Simulation summary

WC gives BiNbO$_{4}$ (bismuth orthoniobate) (Cmc2$_{1}$) (remark: doubtful: it includes the strain energy of another functional's geometry) an energy of formation of -2.16 eV per atom.

LAK predicts that BiBrCaMg (R-3m) (remark: doubtful: it includes the strain energy of another functional's geometry) has an energy of formation of -1.17 eV per atom.

WC predicts that Ca$_{2}$MgTe$_{3}$ (P-3m1) has an energy of formation of -1.38 eV per atom.

DFT (LDA) predicts that InNSc$_{2}$ (R-3m) (remark: doubtful: it includes the strain energy of another functional's geometry) has an energy of formation of -1.42 eV per atom.

MS-PBEl predicts that AlCu$_{4}$Mo (Cmmm) has an energy of formation of 0.02 eV per atom.

DFT (PBEsol) gives CaS$_{3}$Sr$_{2}$ (P-3m1) an energy of formation of -2.21 eV per atom.

DFT (LDA) gives Ti5TaIr2 (P-4m2) (remark: doubtful: it includes the strain energy of another functional's geometry) an energy of formation of -0.58 eV per atom.

optB88-vdW gives YCuNiP2 (I-4m2) an energy of formation of -0.81 eV per atom.

PET-OMat-S (machine-learned potential) gives CoFe$_{2}$Pd (Cmmm) an energy of formation of 0.04 eV per atom.

DFT (r2SCAN) predicts that CaIn2Cl4 (C2/m) (remark: doubtful: it includes the strain energy of another functional's geometry) has an energy of formation of -1.71 eV per atom.

PET-OMat-S (machine-learned potential) predicts that Al$_{4}$GaN$_{5}$ (Immm) has an energy of formation of -1.02 eV per atom.

DFT (LDA) predicts that PdSiTi (P-6m2) has an energy of formation of -0.82 eV per atom.